1. tetragonal B2 Fe1 W2 (#127): PBEsol+DMFT largest lasting moment of a d shell in the paramagnet 1.379 μB, largest instantaneous moment of a d shell 2.067 μB
2. monoclinic C7H8Se (#4), at 2 gigapascals: HSE06+D3(BJ) computed band gap 3.96 eV
3. monoclinic Hg1 Pb1 S1 Se1 (#10), at 6 gigapascals: PBEsol volume 22.4 Å³ per atom
4. tetragonal Au1 Co2 Cu1 Pt4 (#99), biaxially strained by -3% in the (110) plane: HSE06 net moment 0.68 μB per atom
5. InLaS2 (R-3m): MACE-MPA-0 (machine-learned potential) lowest optical phonon at the zone centre (negative if imaginary) -41.61 cm⁻¹
6. monoclinic Al1 P1 Rb1 (#12), -0.8% strain applied along the [010] axis: HSE06 volume 25.9 Å³ per atom
7. orthorhombic Hg1 S2 Se2 Zn3 (#25): r2SCAN mean electron mass 0.12 electron masses
8. tetragonal Cs1 Mn1 O4 Rb2 (#121): AM05 largest spin moment on one atom 1.539 μB
9. CsLuTe2 (P63/mmc): PBEsol hole mass (harmonic mean over directions) 0.360 m_e, shear modulus (Hill average) 18.07 GPa, Young's modulus (Hill average) 45.24 GPa, elastic constant C11 50.13 GPa, elastic constant C12 18.67 GPa
10. tetragonal Ba2 O6 Sn1 Ti1 (#123), +3.6% [001]/[110] shear strain: PBEsol mean electron mass 0.39 electron masses
11. tetragonal Cd5 S4 Se1 (#87), +2% strain along the [001] axis, no transverse cell relaxation: HSE06 computed band gap 0.94 eV
12. hexagonal Ce1 F1 Te1 (#194): LDA net moment 0.33 μB per atom
13. hexagonal Fe6 Ge6 Mn1 (#191), -2% strain applied along the [11-20] axis: r2SCAN computed band gap 0.00 eV
14. trigonal Ba1 Er1 O8 P2 (#164): r2SCAN volume 15.8 Å³ per atom
15. CsO2Cl (Cmcm), +3% biaxial strain in the (100) plane: HSE06 computed smallest direct gap 4.426 eV, hole mass (harmonic mean over directions) 2.374 m_e, energy relative to the unstrained cell 1.727 meV/atom, mean in-plane stress, positive in tension 0.480 GPa
16. trigonal Ag1 Lu1 Mo2 O8 (#164), at 5 gigapascals: HSE06 (remark: doubtful) mean electron mass 1.93 electron masses